Simulation summary

the gas-phase reaction HfMe2 → HfMe + Me was studied in PBE0-D3(BJ), where its interatomic distance from hafnium to the carbon atom of the leaving ligand in the reactant equals 2.151 Å, its total bond order to the leaving ligand (Wiberg-Mayer analysis) equals 0.95, its k_rel (relaxed force constant) of the bond undergoing dissociation equals 190 N/m, its sum of Bader atomic charges over the leaving ligand in the reactant equals -0.58 e and its unrelaxed electronic dissociation energy equals 355 kJ/mol. the gas-phase reaction Hf(nPr)(OMe)3 → Hf(OMe)3 + nPr was studied in PBE0-D3(BJ), where its interatomic distance from hafnium to the carbon atom of the leaving ligand in the reactant equals 2.223 Å, its total bond order to the leaving ligand (Wiberg-Mayer analysis) equals 0.81, its k_rel (relaxed force constant) of the bond undergoing dissociation equals 187 N/m, its sum of Bader atomic charges over the leaving ligand in the reactant equals -0.56 e and its unrelaxed electronic dissociation energy equals 347 kJ/mol. the gas-phase reaction Hf(tBu)(NMe2)3 → Hf(NMe2)3 + tBu was studied in PBE0-D3(BJ), where its interatomic distance from hafnium to the carbon atom of the leaving ligand in the reactant equals 2.266 Å, its total bond order to the leaving ligand (Wiberg-Mayer analysis) equals 0.70, its k_rel (relaxed force constant) of the bond undergoing dissociation equals 164 N/m, its sum of Bader atomic charges over the leaving ligand in the reactant equals -0.59 e and its unrelaxed electronic dissociation energy equals 321 kJ/mol. the gas-phase reaction Hf(nBu)(NMe2)3 → Hf(NMe2)3 + nBu was studied in PBE0-D3(BJ), where its interatomic distance from hafnium to the carbon atom of the leaving ligand in the reactant equals 2.247 Å, its total bond order to the leaving ligand (Wiberg-Mayer analysis) equals 0.77, its k_rel (relaxed force constant) of the bond undergoing dissociation equals 171 N/m, its sum of Bader atomic charges over the leaving ligand in the reactant equals -0.60 e and its unrelaxed electronic dissociation energy equals 360 kJ/mol. Within PBE0-D3(BJ), the gas-phase reaction HfEt4 → HfEt3 + Et is found to have an interatomic distance from hafnium to the carbon atom of the leaving ligand in the reactant of 2.208 Å, a total bond order to the leaving ligand (Wiberg-Mayer analysis) of 0.85, a k_rel (relaxed force constant) of the bond undergoing dissociation of 187 N/m, a sum of Bader atomic charges over the leaving ligand in the reactant of -0.56 e and an unrelaxed electronic dissociation energy of 362 kJ/mol. Within PBE0-D3(BJ), the gas-phase reaction Hf(CH2Ph)Cl3 → HfCl3 + CH2Ph is found to have an interatomic distance from hafnium to the carbon atom of the leaving ligand in the reactant of 2.214 Å, a total bond order to the leaving ligand (Wiberg-Mayer analysis) of 0.73, a k_rel (relaxed force constant) of the bond undergoing dissociation of 164 N/m, a sum of Bader atomic charges over the leaving ligand in the reactant of -0.45 e and an unrelaxed electronic dissociation energy of 351 kJ/mol. Within PBE0-D3(BJ), the gas-phase reaction Hf(iBu)(NMe2)3 → Hf(NMe2)3 + iBu is found to have an interatomic distance from hafnium to the carbon atom of the leaving ligand in the reactant of 2.247 Å, a total bond order to the leaving ligand (Wiberg-Mayer analysis) of 0.77, a k_rel (relaxed force constant) of the bond undergoing dissociation of 171 N/m, a sum of Bader atomic charges over the leaving ligand in the reactant of -0.60 e and an unrelaxed electronic dissociation energy of 362 kJ/mol.